Simulation summary

Calculations on Al4O8Si in C2/m with the Bethe-Salpeter equation for an X-ray absorption spectrum (on r2SCAN's bands) yield an O K-edge XANES first-peak cross section (BSE) of 2.03 Mb.
Calculations on CdZnSeS in R3m with DD-r2SCANH with spin-orbit coupling yield a DD-r²SCANH direct–fundamental gap difference Eg,dir − Eg of 0.00 eV.
Calculations on SmSnZr in P4/nmm with r2SCAN, for the best-conducting or the mean polarisation (remark: above a zero of ε1 at 0.46 eV that is too damped to count) yield a lowest plasmon energy for the most conductive or the average polarisation of 14.19 eV.
With Meep, on r2SCAN, we obtain for CaPdGe in Pnma an extinction ratio of the wire grid at 365 nm of 18.8 dB and a pass-axis transmittance of the wire grid at 365 nm of 63 %.
With r2SCAN meta-GGA, we obtain for the (101) surface of HoRu2B2 in Fddd a work function of 3.8 eV.
Calculations on hexagonal cadmium(II) sulfide with r2SCAN meta-GGA yield a κph,a (300 K, r2SCAN BTE) of 12.73 W m⁻¹ K⁻¹, a lattice thermal conductivity along the b axis at 300 K (BTE, r2SCAN) of 12.73 W m⁻¹ K⁻¹, a c-axis phonon thermal conductivity κph at T = 300 K (Boltzmann transport equation, r²SCAN meta-GGA) of 14.08 W m⁻¹ K⁻¹, a r2SCAN BTE mean free path Λ50 at 50% thermal conductivity accumulation at 300 K of 129.5 nm, an isotopically pure average lattice thermal conductivity at 300 K (r2SCAN, BTE) of 13.75 W m⁻¹ K⁻¹ and a 4-phonon to total scattering rate ratio τ_4ph⁻¹/τ_tot⁻¹ for heat-carrying modes at 300 K (r2SCAN) of 34.3 %. Experimentally, CdS (P63mc) has a thermal conductivity of 14 W/(m K) (greenockite, in the basal plane) and a thermal conductivity of 0.2 W/(cm K) (wurtzite, along c).
With Boltzmann equation in r2SCAN, we obtain for Fe2MgO6Pd in R3 (temperature: 300) a mean fractional phonon linewidth ⟨Γ/ω⟩ at T = 300 K from r²SCAN of 1.6 % and a fractional contribution of intermode tunnelling to κph at T = 300 K from the phonon Boltzmann equation in r2SCAN of 2.72 %.
With r2SCAN+rVV10, for the best-conducting or the mean polarisation, we obtain for CaSe4Y3 in I4/mmm a lowest plasmon energy for the most conductive or the average polarisation of 2.34 eV.
Calculations on ilmenite-type nickel titanium oxide with r2SCAN+U yield a ρ of 5.07 g/cc and an energy above the lowest-energy combination of other phases of -7 meV/atom. Experiment gives it a density of 5.097 g/cm³.
Calculations on Cd2Cs2S3 in C2/m with HSE06 hybrid DFT yield a computed direct gap Eg^dir of 2.46 eV.
With Boltzmann equation in r2SCAN+rVV10, with Al's mass set to 114.8, we obtain for Al2PbTe in I-42d (temperature: 300, mass of: Al, mass: 114.8) an average lattice thermal conductivity at 300 K (BTE, r2SCAN) with the atomic mass of one element changed of 5.71 W m⁻¹ K⁻¹, a maximum directional κL at 300 K from the r2SCAN phonon Boltzmann transport equation with one element's mass modified of 5.91 W m⁻¹ K⁻¹, a minimum over directions of the lattice thermal conductivity κl at 300 K from r2SCAN Boltzmann transport with mass substitution on one element of 5.30 W m⁻¹ K⁻¹, a r2SCAN-BTE phonon thermal conductivity anisotropy factor (highest/lowest direction) at 300 K after changing the atomic mass of one element of 1.11, a direction-averaged κL at 300 K without isotope scattering (r2SCAN phonon BTE, modified atomic mass for one element) of 5.72 W m⁻¹ K⁻¹ and an average phonon linewidth-to-frequency ratio at 300 K from the r2SCAN Boltzmann transport equation with the mass of one element modified of 1.04 %.
Calculations on Cu5GeZn2 in Pm with r2SCAN meta-GGA yield a computed band gap of 0.0 eV.
With HSE06 with independent particles, at long wavelengths, we obtain for CuKO in I4/mmm a long-wavelength birefringence in the independent-particle approximation with HSE06 bands of 0.093 and a zero-frequency refractive index n(0) from HSE06 bands in the IPA of 1.82.
Calculations on C2InTi3 MAX phase with r2SCAN meta-GGA yield a bulk modulus B0 of 161 GPa.
With r2SCAN+rVV10, we obtain for the (0001) surface of Bi2Te3 in R-3m an ionization energy of 5.7 eV. In the lab, Bi2Te3 (R-3m) shows an ionisation energy of 5.3 eV (photoemission threshold).
With the bands' velocities (r2SCAN, with PBEsol's spin-orbit correction), we obtain for Pd5SbSc in P4/mmm a r2SCAN plasma energy including any spin-orbit correction of 3.11 eV.
With r2SCAN+rVV10, we obtain for Co2Fe5 in R-3m a magnetization M of 2.5 Bohr magnetons per atom.
With Boltzmann transport with scattering in proportion to the density of states (r2SCAN's bands fitted to HSE06's, with spin-orbit coupling), we obtain for zinc monoselenide (ZnSe) in P6222 a Seebeck coefficient at 600 K and a hole concentration of 10²¹ cm⁻³ with a scattering rate proportional to the density of states of 23 μV K⁻¹.
With HSEsol, we obtain for BeGeAs2 in I-42d a computed band gap of 1.2 eV.
Calculations on D03 AlCu3 with r2SCAN meta-GGA yield a shear modulus G of 43 GPa.
With r2SCAN meta-GGA, we obtain for Bi4DyMg5 in P-3m1 a heat of formation of -0.4 eV/atom.
Calculations on N5OTi6 in C2/m with r2SCAN, from the Fermi surface yield a direction-averaged plasma frequency of 4.86 eV.
Calculations on Ba2Te3 in P-1 with r2SCAN meta-GGA yield a computed band gap of 1.1 eV.
With r2SCAN+rVV10, we obtain for BiAsO4 in I41/a a ρ of 7.68 g/cc, an energy above the lowest-energy combination of other phases of -148 meV/atom and a cohesive energy of 4.34 eV/atom. Experimentally, it has a density of 7.64 g/cm³ (tetrarooseveltite, scheelite type, from X-ray cell).